Simulation summary

monoclinic HfO2 (space group P21/c), Al on Hf's site next to Lu on Hf's site, charge -1, spin 1/2, about C1 symmetry, nucleus: O with 3 Hf at 2.04 to 2.13 Å, 4.92 Å from the atom with the most spin
functional: HSE06
remark: this charge is never the stable one
¹⁷O hyperfine coupling (A_xx + A_yy + A_zz)/3: -2.71 MHz
¹⁷O dipolar hyperfine coupling T (A∥ = a_iso + 2T): -2.24 MHz
atomic spin population (Voronoi partitioning): 0.012 electrons
p-orbital spin population in the atom's PAW sphere: 0.010 electrons